Computed values

formula & system & method & remark & result \\
\hline
the reaction SiCl3CH3* → CH3* + SiCl3* on Si/Ti-terminated Ti5Si3(0001) & - & harmonic transition-state theory on rev-vdW-DF2 & this method missed its lab check on barriers; the program warned about an electronic state; only an estimate, as no saddle converged & log10 of the rate constant of the forward reaction in s⁻¹ at 200 °C 11.6; log10 of the rate constant of the forward reaction in s⁻¹ at 300 °C 11.9; log10 of the rate constant of the forward reaction in s⁻¹ at 400 °C 12.1; log10(k$_{rev}$/s⁻¹) at 300 °C, per site at unit coverages -9.2; log10 of the reactive sticking coefficient at 300 °C 0.0 \\
hydroxylated bixbyite Y$_2$O$_3$(111) surface with 3.1 bridging OH groups per nm² & surface Y atom (bonded to 6 O, and to Cl of the adsorbate; 1.5 Å below the adsorbate-free surface's top heavy atom; one of 4 alike) beside reacted HfCl4 (split into Cl3Hf (on O and Y) and Cl (on Y)), coverage 0.52 per nm² & PBEsol ΔSCF on r²SCAN+rVV10 geometries & its lab check passed, but had no case like this; other products may be lower; less sure for a transition metal in a compound & E$_B$(Y 3d5/2) − E$_B$(substrate Y 3d5/2) 0.40 eV \\
amorphous ternary oxide containing indium and zinc in a mole ratio of 1 to 5 & O atom (bonded to 4 Zn; 2.60 Å from the defect) at interstitial H (charge -1; as H on metal; nearest metals Zn at 1.7 Å, In at 1.9 Å, Zn at 2.7 Å, Zn at 2.8 Å and Zn at 3.0 Å) & DFT-r2SCAN & such values missed their lab check; a learned potential made the glass; usually not the lowest form at this charge; includes a lasting rearrangement of the glass & NQCC C_Q for ¹⁷O -2.75 MHz; electric field gradient asymmetry parameter 0.35 \\
reactant complex of the gas-phase oxidative addition Rh(EtCp) + HI → RhH(EtCp)I & triplet & ωB97M-V//ωB97X-D3(BJ) & not checked against measurements & ΔH_298 with respect to the isolated reactants -72.8 kJ/mol \\
In_5 cluster on monolayer MoSe$_2$ & lowest heaped or upright form & r²SCAN+rVV10 & the program warned about an electronic state & shortest intracluster In–In distance 2.85 Å; shortest adsorbate–Se(surface) distance 2.91 Å; sum of the Bader charges of the cluster atoms 0.67 e; Hirshfeld net spin population N↑ − N↓ of the cluster 0.6 μ_B; cluster–support adhesion energy, E$_{adh}$ (gas-phase cluster fixed in the adsorbed geometry as reference, positive for binding) 1.86 eV \\
a Si dangling bond (backed by three C) with added O near the interface of nitrided SiO2 on the polar faces of 4H-SiC & 0.7 Å into the 4H-SiC from interface 1, the Si face, (0001), of 4H-SiC against nitrided SiO2 & DFT-HSE06 & one site in one model; the site was built around H, so may be tight; a lower structure may be missing; the passivant also bonds to other atoms; not checked against measurements & energy released on binding a free O atom, with the defect in charge state -1 both before and after 7.88 eV; O binding energy E$_B$ w.r.t. the free atom in the p-type limit (E$_F$ at the VBM of 4H-SiC, positive means bound) 3.51 eV; energy released on binding a free O atom with the Fermi level in the middle of the 4H-SiC band gap 6.61 eV; energy gain on capture of a neutral O atom from vacuum (Fermi level at the 4H-SiC conduction-band minimum, positive if exothermic) 7.88 eV \\
c-BN & C at the B position (CB), charge +1, Td symmetry & PBEsol at r²SCAN's lattice & - & interatomic distance d_C–N from the defect C, averaged over 4 adjacent N atoms 1.505 Å \\
α-quartz SiO2(10-10) with 7.6 vicinal silanols per nm² & reaction O-H* + AlMe3 → O-AlMe2* + CH4 (first ligand exchange), 1.31 nm² cell & transition-state theory on ωB97M-V//r²SCAN+rVV10 with a CCSD(T) cluster correction & r2SCAN+rVV10 missed its lab check on barriers & log10 of the surface reaction rate constant in s⁻¹, starting from the adsorbed state, at 400 °C 8.3 \\
dissociation of adsorbed Hf(NH$_3$)Br$_2$ into adsorbed Hf(NH$_2$)Br$_2$ and H on the Hf/N-terminated HfN(100) surface & - & optB88-vdW//rev-vdW-DF2 & this method puts whole depositions too far uphill & reaction energy for separately adsorbed reactants and products -1.16 eV \\
reaction RuCp(CO)2* → Ru(CO)2* + (Cp)* on Ru(0001) & - & harmonic transition-state theory on RPBE//rev-vdW-DF2 & a ligand is bound by another atom than usual; a much lower path may exist; DFT didn't follow the whole path & log10(k$_{rev}$/s⁻¹) at 300 °C, per site at unit coverages 6.1 \\
cleavage of the Ta–O bond by aqueous H$_2$PO$_4$⁻ in the TaO(OH)$_2$-OTaO(OH)$_2$ cluster model of Ta$_2$O$_5$ & 3 further explicit waters, etchant at 1 mol/L, an alternative to the lowest path found, a path on which the metal first binds the new group & ωB97M-V/SMD//B3LYP-D4 & this method missed its lab check; rough, as a constrained structure stands in for a saddle; the metal has fewer neighbors than in many solids, so may react far more easily than its film; the metal may hold too few waters; ωB97M-V's barriers on metals are below measured ones; forms with a further bridge, which can be much lower, were left out & free energy of activation ΔG$_{act}$ (25 °C, max. rise from reactants or any prior minimum) 61.1 kJ/mol \\
amorphous ternary oxide containing indium and zinc in a mole ratio of 5 to 1 & Zn atom (bonded to 4 O; 2.34 Å from the defect) at interstitial H (charge +1; as a hydroxyl; nearest metals Zn at 2.3 Å, Zn at 2.3 Å, In at 2.5 Å, In at 2.6 Å and In at 2.7 Å) & HSE06 on r²SCAN geometries & such values missed their lab check; a learned potential made the glass & nuclear quadrupole coupling constant C_Q of ⁶⁷Zn 17.2 MHz \\
MgZnO2 (Pmc21) with Ce on 6.25% of the Zn sites (1.3×10²¹ cm⁻³) & ordered alloy, periodic array of neutral dopants, at the undoped r2SCAN lattice, no spin-orbit coupling & DFT-r2SCAN & not checked against measurements; dopant states pin the Fermi level, so the carrier count is an estimate & mean energy of the lowest majority-spin Ce f level in the conduction band (above the valence band edge) 3.33 eV; bottom of the lowest majority-spin Ce f level in the conduction band (above the valence band edge) 3.29 eV; top of the lowest majority-spin Ce f level in the conduction band (above the valence band edge) 3.41 eV; filling of the lowest majority-spin Ce f level in the conduction band 100 %; share on Ce of the lowest majority-spin Ce f level in the conduction band 88 % \\
bare C54-TiSi2(001) & C atom (bonded to H and 2 C; one of 4 alike) of intact adsorbed benzotriazole, coverage 0.64 per nm² & PBEsol ΔSCF on r²SCAN+rVV10 geometries & not checked against measurements; the thin slab distorts; the surface is metastable, as it has a lower form & core-level C 1s binding-energy shift (relative to C bonded to H and 2 C in gaseous benzotriazole, a mean over 4 such atoms, after adding the adsorbate-free surface's work function) -2.02 eV \\
SiO2 on GaN(1-100) & N atom (bonded to 1 Si at 1.76 Å and 3 Ga at 1.92 to 2.02 Å; 2.0 Å from the defect's centre; 0.9 Å into the GaN from the interface) at a Ga dangling bond (backed by three N) (charge 0; spin moment 1 μB; 0.6 Å into the GaN from the interface) in a stack & PBEsol ΔSCF on HSE06 geometries & atoms' shifts narrowly missed their lab check; one small model of the interface; the mean of any spin-split line & N 1s CLS vs. the same atom with the defect absent -0.06 eV \\
the gas-phase protolysis Mo(NH2)2Cl3 + NH3 → Mo(NH2)3Cl2 + HCl & - & ωB97M-V//ωB97X-D3(BJ) & this method missed its lab check on transition metals' reaction enthalpies & enthalpy of reaction at 298 K 22.2 kJ/mol; Gibbs free energy change for the reaction at 100 °C and 1 bar 25.0 kJ/mol; Gibbs free energy change for the reaction at 200 °C and 1 bar 25.4 kJ/mol; Gibbs free energy change for the reaction at 300 °C and 1 bar 25.6 kJ/mol; Gibbs free energy change for the reaction at 400 °C and 1 bar 25.6 kJ/mol \\
O at the Σ13 (510)[001] STGB in bcc W & one solute atom per 0.77 nm² & DFT-r2SCAN & this method missed its lab check & solute trapping energy at the most stable trap site relative to an interstitial site in bulk W, negative if trapped -3.44 eV \\
the reaction Ta(CH3O)3(NH2)* + H* → Ta(CH3O)2(NH2)* + CH3OH* on N-terminated ε-TaN(10-11) & - & harmonic transition-state theory on optB88-vdW//rev-vdW-DF2 & the same calculation in rev-vdW-DF2 missed its lab check on barriers; a much lower path may exist; only an estimate, as no saddle converged & common logarithm of the rate constant of the forward reaction in s⁻¹ per site, at 200 °C and unit coverages -9.0; common logarithm of the rate constant of the forward reaction in s⁻¹ per site, at 300 °C and unit coverages -4.7; common logarithm of the rate constant of the forward reaction in s⁻¹ per site, at 400 °C and unit coverages -1.7; log10(k$_{rev}$/s⁻¹) at 300 °C, per site at unit coverages 9.5 \\
hydroxylated SnO$_2$(110) surface of rutile carrying 4.7 terminal plus 4.7 bridging OH per nm² & Cl atom (in Cl3Ti; bonded to Ti; accepting 2 H bonds from O) of the adsorbed product of the step O-H* + TiCl4 → O-TiCl3* + HCl, coverage 0.78 per nm² & r²SCAN on r²SCAN+rVV10 geometries & the product may have lower forms & initial-state Bader charge of Cl (no core hole) -0.63 e; atoms-in-molecules (AIM) charge on Cl with the core vacancy present and its charge counted 0.06 e; ΔN$_{Bader}$ of the adsorbate (core-hole state minus ground state, overestimates charge transfer) 0.19 \\
ferroelectric orthorhombic HfO$_2$ & Si at the Hf position paired with N at the O position (SiHf–NO), charge +3, at a 3-fold site of O, C1 symmetry, local vibrational mode: the highest of 2 & DFT-r2SCAN & - & proportion of the vibrational mode's kinetic energy localised on the nitrogen of the defect 0.62; mode kinetic energy fraction on O at 1.47 Å from the defect's N 0.16; mode kinetic energy fraction on O at 1.46 Å from the defect's N 0.14; proportion of the vibrational mode's kinetic energy localised on the silicon of the defect 0.06 \\
clean (111) surface of copper & Bi atom (bonded to 3 Cu of the surface) of reacted BiCl3 (split into Bi (on Cu) and 3 × Cl (on Cu)), coverage 1.14 per nm² & RPBE ΔSCF on r²SCAN+rVV10 geometries & not checked against measurements; other products may be lower & E$_B$(Bi 4f7/2) + Φ(adsorbate-free surface) − E$_B$(Bi 4f7/2 of Bi bonded to 3 Cl in gas-phase BiCl$_3$) -5.52 eV \\
β-Si$_3$N$_4$(0001) surface with 6.0 NH$_2$ groups and 6.0 NH groups per nm² & etch step (*N)SnF3 + HCl(g) → *NH + SnClF3(g) (HCl breaking the last Sn-N back bond; once the site has reacted with 2 HF; Sn in place of the reacting Si atom; the site also has a dative bond to *NH; the site also has a dative bond to *NH2), 1.50 nm² cell & transition-state theory on r²SCAN+rVV10 & this method missed its lab check on barriers; a higher saddle may lie on the way; the products lie above the transition state; the saddle covers only a later part of the step & log base 10 of the number of barrier crossings per second per open site from the gas at 250 °C and 1 Torr -0.9; log base 10 of the number of barrier crossings per second per open site from the gas at 600 °C and 1 Torr 0.3 \\
the gas-phase reaction LaCp2Et → LaCp2 + Et & - & a collision-limit estimate on r²SCAN-D4//PBE0-D3(BJ) & not checked against measurements & log10 of an upper bound on the high-pressure rate constant in s⁻¹ at 200 °C -6.3; log10 of an upper bound on the high-pressure rate constant in s⁻¹ at 300 °C -1.9; log10 of an upper bound on the high-pressure rate constant in s⁻¹ at 400 °C 1.3 \\
reaction Cu(hfac)2* → Cu(CF3C(O)CC(CF3)O)(hfac)* + H* on Al-terminated θ-CuAl2(001) precovered with 1.6 CH3CH(CH2)CH3 per nm² & 1.83 nm² cell, hfac: hexafluoroacetylacetonate & harmonic transition-state theory on rev-vdW-DF2 & this method missed its lab check on clean surfaces' barriers; the surface itself rearranges; an adsorbed state may be short-lived; it may split as it lands; the layer has a lower arrangement that the search missed; the layer rearranges into a lower form than its reference; may be too fast, as any rise to the separated fragments isn't counted & log10 of the rate constant of the forward reaction in s⁻¹ at 200 °C -9.1; log10 of the rate constant of the forward reaction in s⁻¹ at 300 °C -5.2; log10 of the rate constant of the forward reaction in s⁻¹ at 400 °C -2.5 \\
chlorine-passivated germanium (001) surface with 2×1 periodicity & reaction PH3(g) + Cl* → PH2* + HCl(g) (exchange with a surface group; the two bonds swap partners) at a surface Ge atom, 2.56 nm² cell & rev-vdW-DF2//r²SCAN+rVV10 & not checked against measurements & ΔE‡ (from the adsorbed state) 0.48 eV; saddle-point energy relative to the separated reactants 0.36 eV; activation energy of the reverse reaction starting from the adsorbed products 0.28 eV; energetic span of the reaction path, desorption included (largest rise from any state to a later one) 0.48 eV \\
rutile GeO$_2$ (P42/mnm) doped with W on 2.08% of the Ge sites (7.5×10²⁰ cm⁻³) & periodic array of neutral dopants, at the undoped r2SCAN lattice, site symmetry mmm, no spin-orbit coupling & TASK on r²SCAN geometries & not checked against measurements; another form is close in energy, and other methods may prefer it & VBM shift upon doping, with host-core alignment -0.011 eV; unfolded weight at the valence band edge E$_v$ 100 %; W character of the VBM 0.0 %; difference in valence band edge energy between spin channels (minority minus majority) 0.002 eV; E$_C$(doped) − E$_C$(undoped) with the host cores aligned 0.089 eV; spectral weight retained by the conduction band edge 97 % \\
Ge-Se bond breaking by HBr(aq) in GeSe modeled as a GeH$_2$(OH)-SeGeH$_3$ cluster & 3 further explicit waters, etchant at 1 mol/L, its parts already together, direct path with no adduct & PBE0-D3(BJ)/SMD//B3LYP-D4 & this method missed its lab check; the vibrations don't confirm a saddle & free energy of activation ΔG$_{act}$ (25 °C, max. rise from reactants or any prior minimum) 63.8 kJ/mol; log10(k$_{Eyring}$/s⁻¹) per bond at 25 °C with 1 mol/L pre-associated etchant 1.6 \\
AlN & Tc at the Al position (TcAl), charge -1, spin 5/2, about C3v symmetry, nucleus: N with 3 Al at 1.84 to 1.85 Å and 1 Tc at 2.14 Å, 2.14 Å from the atom with the most spin & DFT-HSE06 & - & ¹⁴N HFC principal value A$_{ii}$ (lowest in magnitude) 1.29 MHz; ¹⁴N A-tensor eigenvalue of intermediate magnitude 1.49 MHz; principal ¹⁴N hyperfine coupling constant of largest magnitude 1.49 MHz; core spin-polarisation contribution to the ¹⁴N Fermi contact term -0.98 MHz \\
amorphous In-Ga-Zn oxide (In:Ga:Zn = 4:2:3) & In atom (bonded to 5 O; to 6 O without the defect; 2.75 Å from the defect) at an O vacancy holding one H (charge -1; as H on metal; the missing O was bonded to 3 In and 1 Zn; nearest metals In at 2.0 Å, In at 2.0 Å, Zn at 2.3 Å, In at 2.7 Å and Zn at 3.2 Å) & HSE06 on r²SCAN geometries & such values missed their lab check, which had only other elements; a learned potential made the glass; it may ionize in a larger cell; metals trap two of the electrons, and in HSE06 such forms are almost never as stable as charge +1 & ¹¹⁵In quadrupole coupling C_Q (eQV_zz/h) -169 MHz \\
HfO$_2$/Si(001) & O vacancy (charge 0; 2.7 Å into the amorphous HfO2 from the interface; nearest its centre are Hf at 2.1 Å, Hf at 2.1 Å and Hf at 2.1 Å) in a stack & PBEsol on HSE06 geometries & atoms' shifts narrowly missed their lab check; one small model of the interface & defect-induced ΔE$_B$(Hf 4f) (initial state, one atom 2.1 Å from the defect center, 3rd highest of 3 distinct values there) -0.19 eV; defect-induced Hf 4f core-level binding energy shift (initial-state approximation, single atom at 2.1 Å from the defect centre, 2nd highest in value of 3 groups there) -0.06 eV; defect-induced Hf 4f BE shift without final-state effects (one atom 2.1 Å from the defect center, maximum signed value of the 3 site types there) 0.01 eV; initial-state O 1s binding energy shift due to the defect, for a single atom 2.4 Å from the defect centre 0.23 eV; initial-state O 1s binding energy shift due to the defect, for a single atom 2.6 Å from the defect centre 0.12 eV; initial-state O 1s binding energy shift due to the defect, for a single atom 2.7 Å from the defect centre 0.14 eV \\
amorphous ternary oxide containing gallium and zinc in a mole ratio of 5 to 1 & O atom (bonded to 3 Ga; 2.64 Å from the defect) at an O vacancy holding two H (charge +2; as one H on metal and a hydroxyl; the missing O was bonded to 3 Ga; nearest metals Ga at 1.6 Å, Ga at 2.6 Å, Ga at 3.0 Å, Ga at 3.3 Å and Ga at 3.3 Å) & DFT-r2SCAN & such values missed their lab check; a learned potential made the glass; the sign means little, as η is near 1 & NQCC C_Q for ¹⁷O 4.47 MHz; electric field gradient asymmetry parameter 0.91 \\
the gas-phase dissociative ionization e⁻ + Si(OMe)3(dmp) → Si(OMe)2(dmp)⁺ + OCH3 + 2 e⁻ & dmp: 3-dimethylaminopropyl & B2GP-PLYP-D3(BJ)//ωB97X-D3(BJ) & not checked against measurements & thermochemical onset at 0 K 8.63 eV \\